HfO$_{2}$ in the polar orthorhombic Pca2_1 phase, (001) thin film under +3% epitaxial strain, equal biaxial, single-domain, Cartesian 1 along the longest lattice vector, 3 along +P with fluorite as the zero of polarization by DFT-r2SCAN (remark: not checked against measurements) -> piezoelectric modulus e$_{33}$ -2.70 C/m2, piezoelectric modulus e$_{31}$ -5.03 C/m2, piezoelectric modulus e$_{32}$ -2.48 C/m2, piezoelectric modulus e$_{15}$ -1.00 C/m2, piezoelectric modulus e$_{24}$ 0.13 C/m2